Calculated properties

DFT (r2SCAN) gives CeOs2B2 (Fddd) an absorption cross section per particle volume (C_abs/V) for a small sphere immersed in water, 400 to 700 nm of 12 μm²/μm³ and an absorption cross section per particle volume (C_abs/V) for a small sphere immersed in water, 700 to 1350 nm of 4.0 μm²/μm³.

DFT (r2SCAN) gives Ba2Pt4SnAs3 (P-4m2) an absorption cross section per particle volume (C_abs/V) for a small sphere immersed in water, 400 to 700 nm of 23 μm²/μm³ and an absorption cross section per particle volume (C_abs/V) for a small sphere immersed in water, 700 to 1350 nm of 7.6 μm²/μm³.

DFT (r2SCAN) gives LaPd2 (P6/mmm) an absorption cross section per particle volume (C_abs/V) for a small sphere immersed in water, 400 to 700 nm of 13 μm²/μm³ and an absorption cross section per particle volume (C_abs/V) for a small sphere immersed in water, 700 to 1350 nm of 6.0 μm²/μm³.

DFT (r2SCAN) gives LaY3Ni8 (R3m) an absorption cross section per particle volume (C_abs/V) for a small sphere immersed in water, 400 to 700 nm of 14 μm²/μm³ and an absorption cross section per particle volume (C_abs/V) for a small sphere immersed in water, 700 to 1350 nm of 4.2 μm²/μm³.

DFT (r2SCAN) predicts that CrCoNi2 (I-4m2) has an absorption cross section per particle volume (C_abs/V) for a small sphere immersed in water, 400 to 700 nm of 9.1 μm²/μm³ and an absorption cross section per particle volume (C_abs/V) for a small sphere immersed in water, 700 to 1350 nm of 3.4 μm²/μm³.

DFT (r2SCAN) predicts that Sc2Co (I4/mcm) has an absorption cross section per particle volume (C_abs/V) for a small sphere immersed in water, 400 to 700 nm of 16 μm²/μm³ and an absorption cross section per particle volume (C_abs/V) for a small sphere immersed in water, 700 to 1350 nm of 5.2 μm²/μm³.

DFT (r2SCAN) gives Ba2Rh2Sn (C2/c) an absorption cross section per particle volume (C_abs/V) for a small sphere immersed in water, 400 to 700 nm of 17 μm²/μm³ and an absorption cross section per particle volume (C_abs/V) for a small sphere immersed in water, 700 to 1350 nm of 4.9 μm²/μm³.

DFT (r2SCAN) gives Ba2MgGa7 (P-4m2) an absorption cross section per particle volume (C_abs/V) for a small sphere immersed in water, 400 to 700 nm of 12 μm²/μm³ and an absorption cross section per particle volume (C_abs/V) for a small sphere immersed in water, 700 to 1350 nm of 5.2 μm²/μm³.

DFT (r2SCAN) gives Ba2Pd3PtSb4 (P-4m2) an absorption cross section per particle volume (C_abs/V) for a small sphere immersed in water, 400 to 700 nm of 25 μm²/μm³ and an absorption cross section per particle volume (C_abs/V) for a small sphere immersed in water, 700 to 1350 nm of 7.9 μm²/μm³.

DFT (r2SCAN) predicts that NiRhIr4 (P4/mmm) has an absorption cross section per particle volume (C_abs/V) for a small sphere immersed in water, 400 to 700 nm of 7.5 μm²/μm³ and an absorption cross section per particle volume (C_abs/V) for a small sphere immersed in water, 700 to 1350 nm of 1.8 μm²/μm³.

DFT (r2SCAN) gives Zr6CoGe2 (P-62m) an absorption cross section per particle volume (C_abs/V) for a small sphere immersed in water, 400 to 700 nm of 16 μm²/μm³ and an absorption cross section per particle volume (C_abs/V) for a small sphere immersed in water, 700 to 1350 nm of 5.0 μm²/μm³.

DFT (r2SCAN) predicts that Ta2CrMn (Fm-3m) has an absorption cross section per particle volume (C_abs/V) for a small sphere immersed in water, 400 to 700 nm of 7.9 μm²/μm³ and an absorption cross section per particle volume (C_abs/V) for a small sphere immersed in water, 700 to 1350 nm of 5.2 μm²/μm³.

DFT (r2SCAN) predicts that NiPt4Cu (P4/mmm) has an absorption cross section per particle volume (C_abs/V) for a small sphere immersed in water, 400 to 700 nm of 14 μm²/μm³ and an absorption cross section per particle volume (C_abs/V) for a small sphere immersed in water, 700 to 1350 nm of 2.7 μm²/μm³.

DFT (r2SCAN) gives LaSbO (C2/m) an absorption cross section per particle volume (C_abs/V) for a small sphere immersed in water, 400 to 700 nm of 14 μm²/μm³ and an absorption cross section per particle volume (C_abs/V) for a small sphere immersed in water, 700 to 1350 nm of 6.0 μm²/μm³.

DFT (r2SCAN) predicts that CoAgZn6 (P4/mmm) has an absorption cross section per particle volume (C_abs/V) for a small sphere immersed in water, 400 to 700 nm of 12 μm²/μm³ and an absorption cross section per particle volume (C_abs/V) for a small sphere immersed in water, 700 to 1350 nm of 3.7 μm²/μm³.

DFT (r2SCAN) gives La3Rh7Zn2 (R-3m) an absorption cross section per particle volume (C_abs/V) for a small sphere immersed in water, 400 to 700 nm of 13 μm²/μm³ and an absorption cross section per particle volume (C_abs/V) for a small sphere immersed in water, 700 to 1350 nm of 3.5 μm²/μm³.

DFT (r2SCAN) predicts that In2TiTa2S6 (C2/m) has an absorption cross section per particle volume (C_abs/V) for a small sphere immersed in water, 400 to 700 nm of 17 μm²/μm³ and an absorption cross section per particle volume (C_abs/V) for a small sphere immersed in water, 700 to 1350 nm of 7.1 μm²/μm³.

DFT (r2SCAN) predicts that Nb2VW (Fm-3m) has an absorption cross section per particle volume (C_abs/V) for a small sphere immersed in water, 400 to 700 nm of 11 μm²/μm³ and an absorption cross section per particle volume (C_abs/V) for a small sphere immersed in water, 700 to 1350 nm of 4.4 μm²/μm³.

DFT (r2SCAN) predicts that Sc2FeRu3 (R-3m) has an absorption cross section per particle volume (C_abs/V) for a small sphere immersed in water, 400 to 700 nm of 11 μm²/μm³ and an absorption cross section per particle volume (C_abs/V) for a small sphere immersed in water, 700 to 1350 nm of 2.7 μm²/μm³.

DFT (r2SCAN) predicts that TiTaGe2Sb2 (P4mm) has an absorption cross section per particle volume (C_abs/V) for a small sphere immersed in water, 400 to 700 nm of 6.8 μm²/μm³ and an absorption cross section per particle volume (C_abs/V) for a small sphere immersed in water, 700 to 1350 nm of 3.5 μm²/μm³.

DFT (r2SCAN) gives Ti4FeCo (P4/mmm) an absorption cross section per particle volume (C_abs/V) for a small sphere immersed in water, 400 to 700 nm of 11 μm²/μm³ and an absorption cross section per particle volume (C_abs/V) for a small sphere immersed in water, 700 to 1350 nm of 4.3 μm²/μm³.

DFT (r2SCAN) gives La2Pd3PtGa2 (P3m1) an absorption cross section per particle volume (C_abs/V) for a small sphere immersed in water, 400 to 700 nm of 22 μm²/μm³ and an absorption cross section per particle volume (C_abs/V) for a small sphere immersed in water, 700 to 1350 nm of 6.3 μm²/μm³.

DFT (r2SCAN) predicts that Y2IrSn2 (C2/m) has an absorption cross section per particle volume (C_abs/V) for a small sphere immersed in water, 400 to 700 nm of 15 μm²/μm³ and an absorption cross section per particle volume (C_abs/V) for a small sphere immersed in water, 700 to 1350 nm of 6.2 μm²/μm³.

DFT (r2SCAN) gives Gd2MgGe2 (P4/mbm) an absorption cross section per particle volume (C_abs/V) for a small sphere immersed in water, 400 to 700 nm of 11 μm²/μm³ and an absorption cross section per particle volume (C_abs/V) for a small sphere immersed in water, 700 to 1350 nm of 4.4 μm²/μm³.